Computed values

Compound; Symmetry; Theory; Result
scandium gold germanide ScAuGe; P6̄2m, #189; DFT-r2SCAN; bulk modulus 117 GPa
hafnium palladium antimonide Hf₆PdSb; Fm3̄m, #225; DFT-r2SCAN; net moment 0.00 μB per atom